[GGA-PBEsol] monoclinic NbTaBi2O8 in No. 3: average volume per atom = 13.1 Å3/atom
[r²SCAN] monoclinic TiBaO3 in No. 15, (001) surface, 11.9 Å thick: ionization potential (IP) = 5.76 eV
[HSE] Y3Sc2Al3O12 in Ia-3d, neutral Sc-on-Y antisite, 80-atom cell: theoretical max. energy gap near EF = 5.956 eV, theoretical highest occupied to lowest unoccupied eigenvalue gap = 5.956 eV [experiment: undoped Y3Sc2Al3O12 (garnet, Ia-3d): band gap 6.0 eV (298 K)]
[r²SCAN] monoclinic Cd2OS in No. 8, (010) surface, 3.9 Å thick: CBM depth below vacuum = 4.03 eV
[GGA-PBEsol] monoclinic Ga4InP4As in No. 8 (remark: without LO-TO splitting): highest phonon wavenumber at q = 0 (without LO–TO splitting) = 372 cm⁻¹
[HSEsol] rhombohedral Al9Y2Ca in No. 166: density of states N(E) averaged over approximately EF ± 0.4 eV = 0.374 states/eV per atom
[HSE] orthorhombic Cu2Rb2STe in No. 38, N-for-S substitution, substituted fraction x = 1/6: theoretical max. energy gap near EF = 1.805 eV, theoretical highest occupied to lowest unoccupied eigenvalue gap = 1.805 eV, net magnetic moment of the simulation cell (spin only) = 1 μB, maximum site-projected spin moment = 0.570 μB
[r²SCAN] 4H-ZnS, C-for-S substitution (site 1 of 2), substituted fraction x = 1/16 (remark: doubtful: the moment doesn't fit the electron count, so bands are partly filled on this k-mesh): net magnetic moment of the simulation cell (spin only) = 1.722 μB, maximum site-projected spin moment = 0.736 μB
[r2SCAN+rVV10] cubic GaZnCoRh in No. 216, neutral Ga vacancy, relative to the pure elements, supercell of 32 atoms (remark: doubtful): defect formation energy = 3.62 eV
[HSEsol] hexagonal Rh3CaGe2 in No. 191: elastic tensor component C44 = 93.66 GPa, Poisson's ratio (Hill) = 0.270, speed of sound (longitudinal, polycrystalline) = 5.857 km/s, aggregate shear-wave velocity VS = 3.291 km/s, Debye characteristic temperature from elastic data = 427.6 K
[GGA-PBEsol] tetragonal GaNi7As2 in No. 139, (100) surface, 7.2 Å thick: theoretical E_gap = 0.00 eV
[r²SCAN] orthorhombic Sc3As2Se in No. 71, (100) surface, 7.6 Å thick: mean distance to the closest neighbouring atom = 2.643 Å, extent of the slab's atomic coordinates along the surface normal = 6.115 Å, closest atom–atom distance = 2.560 Å